First-principles data

DFT-PBEsol gives ordered Si₀.₅Ge₀.₅ (space group Imm2, no. 44) (+1% biaxial strain in the (010) plane) an atomic volume of 21.6 Å3/atom.